Computed values

compound, symmetry, method, bulk modulus [GPa]
SiSb2, Pa-3, PBE+D3, 57
In3Al3PAs5, P3m1, PET-OMat-S (machine-learned potential), 58
ZrTiN2, P4/mmm, PET-OMat-S (machine-learned potential), 255
VTaN2, No. 156, PET-OMAD-S (machine-learned potential), 241
KAsO2, No. 166, MACE-MPA-0 (machine-learned potential), 80
ordered RbCsSe1.5S1.5, No. 8, PBE, 11
ordered InGa0.5Al0.5Se3, No. 187, PBEsol, 65
ordered InGa0.5Al0.5O3, No. 187, MACE-MPA-0 (machine-learned potential), 168